First-principles data

compound, symmetry, case, method, starting DFT (r2SCAN) gap for G0W0 [eV]
BeCN2, R-3m, -, derived from DFT (r2SCAN), 4.07
Al(OH)F2, I41/amd, -, derived from DFT (r2SCAN), 6.37
BiTa3O9, P21/m, -, derived from DFT (r2SCAN), 3.39
YS2, P21/c, -, derived from DFT (r2SCAN), 2.60
CsBaSi2NH6F22, P1, -, derived from DFT (r2SCAN), 4.71
K8SrCaW4ReO20(AsO4), P1, -, derived from DFT (r2SCAN), 3.22
WO3, P6mm, -, derived from DFT (r2SCAN), 2.72
Ni3MnO6, R3, start: r²SCAN, DFT (r2SCAN), 0.97